{"compound": "short-circuited Pt(110)/Hf0.5Zr0.5O2(100)/Pt(110) capacitor with a tetragonal (P42/nmc) film", "system": "8 cation planes thick, ordered alloy, clamped to the polar phase's lattice, pseudocubic indices, fourfold axis in the plane along the polar phase's long axis, fcc Pt strained to fit the film, abrupt single-domain model", "method": "r2SCAN+rVV10", "remark": "not checked against measurements; the electrode is strained by up to 5.7%; an electrode reconstructed; an electrode reconstructed in the reference capacitor", "E(capacitor) − E(same capacitor, polar film) [meV per formula unit]": 32, "ΔE_interfaces+field relative to the polar capacitor [J m⁻²]": -0.31}